Calculated properties

crystal; symmetry; method; remark; result
Y5GaAl2; I4/mcm; r2SCAN meta-GGA; -; "saturation magnetization 0.060 T; Fermi-level spin polarization 7 %"
InNbSeS; P3m1; r2SCAN meta-GGA; -; "wavelength at the reflectance minimum 720 nm; reflectivity at the dip 32 %"
Cu3AsS4; P-43m; r2SCAN meta-GGA; -; "color coordinate L* 60; a* value 2; yellowness (b*) 4; metric chroma C*ab 4"
V7Mo3Cr2; I4/mmm; r2SCAN meta-GGA; -; "color coordinate L* 81; a* value -1; yellowness (b*) 2; metric chroma C*ab 2"
Ho2Cu2O5; Pna21; r2SCAN meta-GGA; -; "K/G 2.47; longitudinal sound velocity 5.22 km/s; shear sound velocity 2.68 km/s; average sound velocity 3.00 km/s; ΘD 381 K; theoretical minimum κL 1.1 W/m·K"
Mg2FePd9; P4/mmm; r2SCAN meta-GGA; -; "Fermi-level DOS projected onto Fe 3d orbitals (per eV per Fe atom) 0.59; Fermi-level DOS projected onto Pd 4d orbitals (per eV per Pd atom) 0.85"
C30H40S2; P-1; r²SCAN+rVV10 shifted to the HSE06 gap; -; "direct absorption onset at α = 1 μm⁻¹ 3.65 eV; calculated offset of the absorption onset above the band gap 0.18 eV; direct absorption onset at α = 10 μm⁻¹ 3.65 eV; direct absorption coefficient at 589 nm 0.00 per μm; theoretical maximum power conversion efficiency of a 0.5 μm thick solar cell from direct absorption 0.7 %"
Ba2SbAt; R-3m; r²SCAN+rVV10; -; "mean Ba Bader volume 31.7 Å³; mean Sb Bader volume 60.3 Å³; mean At Bader volume 62.6 Å³"
Sc2CrZrS6; R3; r2SCAN meta-GGA; -; "resistivity–mean free path product along the worst axis 74.7 ×10⁻¹⁶ Ω m²; transport spin polarization 100 %"
Ba2Ga3Al; Fmmm; r2SCAN meta-GGA; metallic, and in good metals electrons carry most of the heat; "K/G 1.44; longitudinal sound velocity 4.03 km/s; shear sound velocity 2.42 km/s; average sound velocity 2.68 km/s; ΘD 258 K; theoretical minimum κL 0.52 W/m·K"
K3Cu2FeCl9; P-3m1; r²SCAN+U; -; magnetization M 0.27 Bohr magnetons per atom
C10H7N5O2; Cc; r²SCAN+rVV10 shifted to the HSE06 gap; -; "calculated offset of the absorption onset above the band gap 0.02 eV; direct absorption onset at α = 10 μm⁻¹ 3.49 eV; direct absorption coefficient at 589 nm 0.00 per μm; theoretical maximum power conversion efficiency of a 0.5 μm thick solar cell from direct absorption 13.4 %"